Computed values

H2 adsorbed on Si(100)-(2×1), with one H on each dimer atom, carrying the product of Ru(dmbd)(CO)3 → Ru(dmbd)(CO)2* + CO (lateral cell area 1.18 nm², under 10 Pa of gas) was studied in transition-state theory on rev-vdW-DF2//r2SCAN+rVV10 (remark: not checked against measurements), where its log10 of the equilibrium fractional coverage by the intact molecule, ignoring reactions (250 °C) equals -7.5.